Computed values

* AgPbInF₆ (space group P4₂nm): DFT-r2SCAN E_hull 48 meV per atom, energy of cohesion 3.82 eV atom⁻¹, theoretical density 5.82 g cm⁻³, energy of formation including the spin-orbit interaction -2.293 eV atom⁻¹
* Hf₂RhZn (space group P4/mmm): DFT-r2SCAN unscreened Drude plasma energy 4.32 eV, minimum unscreened plasma energy over polarizations 3.95 eV, energy of the lowest plasmon mode 15.93 eV, solar absorptance αs (opaque) 44 %, visible light transmittance of a 10 nm film 26 %, bandwidth of hyperbolic dispersion 0.00 eV
* LiMgAsO₄ (space group Pnma): DFT-r2SCAN stiffness coefficient c44 44.7 GPa, stiffness coefficient c55 58.3 GPa, stiffness coefficient c66 57.6 GPa
* Rb₂LiCrO₄ (space group Fddd): r2SCAN+U shifted to the HSE06 gap refractive index na at 589 nm 1.76, RI at 589 nm (along b) 1.75, refractive index at 589 nm for light polarized along c 1.74
* Y₄SiTe₂S (space group P2/m): r2SCAN+rVV10 imaginary dielectric function ε2 (interband only) at 3 eV 6.9, imaginary dielectric function ε2 (interband only) at 5 eV 8.6
* C₆H₁₆N₂O₁₀Te₂V₂ (space group P-1): r2SCAN+rVV10 shifted to the HSE06 gap index of refraction at 589 nm almost perpendicular to the ab-plane 1.85, refractive index at 589 nm for light polarized at 15° to a 1.93, RI at 589 nm (vibration direction 19° from b) 2.00
* TaSnSb (space group Fddd), 119Sn Mössbauer spectrum: DFT-r2SCAN isomer shift at Sn nuclei (CaSnO₃ or SnO₂ standard) 2.01 mm/s, Mössbauer quadrupole splitting of tin 2.04 mm/s, principal EFG component Vzz at the Sn site -24.1 ×10²¹ V/m², asymmetry parameter η of the Sn EFG tensor 0.38
* ScHf₃Pd₄ (space group Pm): DFT-r2SCAN Fermi-level density of states g(EF) in the presence of SOC 0.75 per eV per atom
* LaPt₂Al₂ (space group I4/mmm): DFT-r2SCAN modulus of elasticity in shear 23.7 GPa, E-modulus 66.8 GPa, negative ratio of transverse to axial strain 0.41, theoretical density 9.83 g cm⁻³, hydrostatic bulk modulus 123 GPa, universal elastic anisotropy index 1.4
* Ba2FePaS5 (space group Cmc21): r2SCAN+rVV10 average partial charge on barium by Bader partitioning 1.48 e, average partial charge on iron by Bader partitioning 0.86 e, average partial charge on protactinium by Bader partitioning 2.19 e, average partial charge on sulfur by Bader partitioning -1.20 e
* C₁₂H₁₆N₂O₆S₂ (space group P2₁/c): DFT-HSE06 theoretical VBM–CBM gap 3.80 eV
* K₂CaZr(C₂O₄)₄·8H₂O (space group I-4): r2SCAN+rVV10 NN H–O separation 0.97 Å, NN C–O separation 1.23 Å, NN Zr–O separation 2.19 Å, NN Ca–O separation 2.39 Å, NN K–O separation 2.70 Å
* Gd₂Ge₂O₇ (space group P4₁2₁2): r2SCAN shifted to the HSE06 gap RI (long-wavelength limit) 1.85, high-frequency dielectric constant 3.42, index of refraction at 589 nm 1.87, zero-frequency electronic birefringence Δn(0) 0.019, Δn at 589 nm 0.020, Abbe number (νd) 49 [lab value: Gd2Ge2O7 (phase not stated): refractive index 1.922]
* Sc₄NiGa₁₂ (space group Im-3m): DFT-r2SCAN unscreened Drude plasma energy 3.39 eV, energy of the lowest plasmon mode 14.69 eV, plasmonic figure of merit −ε′/ε″ at 633 nm 0.15, solar absorptance αs (opaque) 34 %, visible light transmittance of a 10 nm film 16 %, interband ε2 averaged over 800–2500 nm 60
* Sc₄Cu₂AuZn (space group R-3m): DFT-r2SCAN NN Sc–Cu separation 2.76 Å, NN Sc–Zn separation 2.85 Å, NN Sc–Au separation 2.86 Å
* BaAlSi (space group P6₃/mmc): DFT-r2SCAN NN Al–Si separation 2.48 Å, NN Ba–Al separation 3.59 Å, NN Ba–Si separation 3.59 Å
* CuAgIn₄ (space group I4/mcm): DFT-r2SCAN theoretical VBM–CBM gap 0.00 eV
* Sr₃Ga₂Si₂ (space group Immm): DFT-r2SCAN modulus of elasticity in shear 36.2 GPa, E-modulus 86.5 GPa, negative ratio of transverse to axial strain 0.20, theoretical density 4.04 g cm⁻³, hydrostatic bulk modulus 47.0 GPa, universal elastic anisotropy index 0.15
* HfTi₂Nb (space group P4/mmm): DFT-r2SCAN bandwidth of hyperbolic dispersion 0.00 eV, interband ε2 averaged over 800–2500 nm 46
* TiRh₆Zn₅ (space group Cmmm): DFT-r2SCAN g(EF) 0.35 per eV per atom
* CoSnSe₃ (space group P2₁/m): r2SCAN+rVV10 average partial charge on cobalt by Bader partitioning 0.60 e, average partial charge on tin by Bader partitioning 1.05 e, average partial charge on selenium by Bader partitioning -0.55 e
* Cs₂Ni₂PuS₄ (space group C2/m): DFT-r2SCAN volume per atom 25.0 Å³/atom
* Sn(SO₄)₂·2H₂O (space group P2₁/c): r2SCAN+rVV10 shifted to the HSE06 gap refractive index at 31° from [001] at a wavelength of 589 nm 1.62, RI at 589 nm (along b) 1.64, refractive index at 589 nm for light polarized at 48° to a 1.65
* Hf6AuAs2 (space group P-62m): DFT-r2SCAN CIE 1976 lightness 78, redness (a*) -1, CIE 1976 b* coordinate 4, chroma (C*ab) 4